Computed values

According to r2SCAN, K4Cu3(HAsO4)2(AsO4)2 (space group P21/c) has a density-of-states mass of conduction electrons of 14 m_e, a CB effective density of states at 300 K of 1.3e+21 per cm³, an energy offset of the next same-spin conduction band of 0.04 eV, an effective mass (holes) of 37 m_e, a m*_DOS,h of 12 m_e and a hole effective density of states (Nv) at 300 K of 1.1e+21 per cm³. According to r2SCAN, SrHgF5 (space group C2/c) has a formation enthalpy of -2.5 eV atom⁻¹. According to r2SCAN, Sr2Ni3CuSi2 (space group P3m1) has an average volume of strontium atoms by Bader partitioning of 20.1 Å³, an average volume of nickel atoms by Bader partitioning of 17.1 Å³, an average volume of copper atoms by Bader partitioning of 16.9 Å³ and an average volume of silicon atoms by Bader partitioning of 20.1 Å³. At the r2SCAN+rVV10 level, AuSb2 (gold diantimonide) (space group Pnnm) shows an Au 5d partial density of states at the Fermi level per eV per Au atom of 0.17, a Sb 5s partial density of states at the Fermi level per eV per Sb atom of 0.076 and a Sb 5p partial density of states at the Fermi level per eV per Sb atom of 0.46.